Calculated properties

Task: estimate the r2SCAN result for self-trapped holes (a peroxide at charge +2) in amorphous In-Ga-Zn oxide (In:Ga:Zn = 2:3:1) (charge +2, as a peroxide ion, with O bonded to Ga at 1.93 Å, Zn at 2.08 Å, Ga at 2.31 Å, and O bonded to Ga at 1.90 Å, Zn at 2.11 Å, In at 2.54 Å) (remark: a learned potential made the glass; the holes would rather be in the valence band).
Answer: O-O bond length 1.494 Å, highest harmonic wavenumber of the defect's atoms, with the host held 862 cm-1 and mean Bader charge of that O -0.71 e